{"compound": "MgPdGa", "space_group": "Pnma, No. 62", "system": "(010) surface plane, film 6.3 angstroms in thickness", "method": "r2SCAN+SOC", "remark": "doubtful", "DOS near EF (about ±0.2 eV) [states/eV per atom]": 0.368}
{"compound": "IrPd7", "space_group": "Fm-3m", "system": "Co substituting for Ir, 1 in 4", "method": "PBEsol", "near-EF spin polarization [%]": -5.62, "total magnetic moment per cell [Bohr magnetons]": 3.088, "largest local spin magnetic moment μ_spin [Bohr magnetons]": 2.062}
{"compound": "BaWO₄", "space_group": "C2/c, No. 15", "system": "S substitutional on O (S_O), 1 out of 16", "method": "PBEsol", "substitution energy E_sub [eV]": 3.1}
{"compound": "ordered MoS₁.₅Te₀.₅", "space_group": "Pmm2, No. 25", "system": "Bi substitutional on Mo (Bi_Mo) (site 4 of 4), 1 out of 8", "method": "vdW-DF-C09", "remark": "doubtful", "total magnetic moment per cell [Bohr magnetons]": 0.280, "largest local spin magnetic moment μ_spin [Bohr magnetons]": 0.075}
{"compound": "SbN₂Te₂", "space_group": "P1̄, No. 2", "method": "HSE06+D3(BJ)", "DOS near EF (about ±0.4 eV) [states/eV per atom]": 0.316}
{"compound": "RhPtNi2", "space_group": "I-4m2", "method": "PBEsol", "lowest ω_opt(Γ) (< 0 if imaginary) [cm^-1]": 164.3}
{"compound": "CoPtF6", "space_group": "P-31c", "method": "r²SCAN", "largest local spin magnetic moment μ_spin [Bohr magnetons]": 2.678}
{"compound": "AlPSe₃", "space_group": "R3, No. 146", "system": "2D slab, layer count 2", "method": "LDA", "remark": "doubtful", "electron affinity (EA) [eV]": 4.3}
{"compound": "AgAu₃Al₄O₈", "space_group": "Imm2, No. 44", "method": "AM05", "remark": "doubtful: it includes the strain energy of another functional's geometry", "formation enthalpy [eV per atom]": -1.9}
{"compound": "PtSnSe", "system": "(100) film, about 9 Å thick, with Pb for the outermost Sn", "method": "r²SCAN", "WF [eV]": 4.6}
{"compound": "InAl₅PAs₅", "space_group": "P1, No. 1", "system": "neutral As vacancy (V_As) (site 1 of 5), 36-atom supercell", "method": "PBE0", "theoretical widest band gap in the vicinity of the Fermi level [eV]": 0.984, "total magnetic moment per cell [Bohr magnetons]": 1, "largest local spin magnetic moment μ_spin [Bohr magnetons]": 0.079}
{"compound": "NbPtGe", "space_group": "P6̄m2, No. 187", "system": "neutral Nb vacancy (V_Nb), 36-atom supercell", "method": "PBEsol", "DOS near EF (about ±0.4 eV) [states/eV per atom]": 0.582}
{"compound": "ordered In₀.₅Ga₀.₅S₀.₅Te₀.₅", "space_group": "R3m, No. 160", "system": "2D slab, layer count 1", "method": "TM", "remark": "doubtful", "electron affinity (EA) [eV]": 4.3}
{"compound": "Sr₃Zn₃SiGe₂", "space_group": "R32, No. 155", "method": "r2SCAN+D3(BJ)", "remark": "doubtful: it includes the strain energy of another functional's geometry", "energy of mixing ΔE_mix (reference states: SrZnSi and SrZnGe, both in space group P6̄m2) [meV per atom]": -0.344}
{"compound": "YFe2GeP", "space_group": "I4mm", "method": "r²SCAN", "volume [Å³/atom]": 15}
{"compound": "Nb₅W", "space_group": "Cmmm, No. 65", "system": "neutral Nb vacancy (V_Nb) (next to 12 Nb and 2 W), 24-atom supercell", "method": "r²SCAN", "mean radial shift ⟨Δr⟩ of the defect's first neighbours (negative if inward) [Å]": -0.039, "largest atomic shift in the host crystal [Å]": 0.139}